Computed values

At the DFT (PBEsol) level, Li$_{4}$SnSiP$_{4}$ (Amm2) shows a volume per atom of 18.0 Å^3/atom. At the MS2 level, HfLu (P-6m2) shows an electronic density of states near the Fermi level (within about 0.2 eV) of 1.177 states/eV per atom and an average Fermi velocity of 2.953 10⁵ m/s. According to DFT (PBE), PbHgS2 (P-4m2) has a volume per atom of 31.5 Å^3/atom. According to HSEsol, Ti$_{2}$N$_{2}$O (Cmc2$_{1}$) has a calculated E$_{gap}$ of 3.17 eV.